## Cu4Zn2HfTiSe8 (C2)
PET-MAD-S 1.6 (machine-learned potential) results
shear modulus (Hill average): 17.81 GPa
Young's modulus (Hill average): 49.01 GPa
highest zone-centre vibration of the computed cell: 302.9 cm⁻¹
energy of mixing from Cu2ZnHfSe4 and Cu2ZnTiSe4 in the I-4 structure: 0.414 meV/atom

## HfTiGe2Si2 (F222)
PET-OMat-S (machine-learned potential) results
shear modulus (Hill average): 84.34 GPa
Young's modulus (Hill average): 205.5 GPa
Poisson's ratio (Hill average): 0.218
longitudinal speed of sound in a polycrystal: 5.662 km/s
transverse speed of sound in a polycrystal: 3.398 km/s
elastic Debye temperature: 442.2 K